Simulation summary

[rSCAN] CrNbC2 in R-3m: total magnetic moment per atom = 0.55 μB per atom
[DFT-LDA] FeTiLa₂O₆ in R3̄: total magnetic moment per atom = 0.40 μB per atom
[HSE06 hybrid DFT] NiZnRb₂Cl₆ in P3̄m1: total magnetic moment per atom = 0.20 μB per atom
[WC] MnFe3B4 in Pm: total magnetic moment per atom = 0.71 μB per atom
[DFT (PBEsol)] Fe₅Mn₃ in Cmm2, +2.25% [100]/[001] shear strain: total magnetic moment per atom = 1.63 μB per atom
[PBE+U] Zn₇MnGe₄O₁₆ in P1̄: total magnetic moment per atom = 0.18 μB per atom
[PBE+D3(BJ)] Sn₂VS₃Se₃ in P3m1: total magnetic moment per atom = 0.12 μB per atom
[r2SCAN+rVV10] CoTiCl₆ in R3: total magnetic moment per atom = 0.38 μB per atom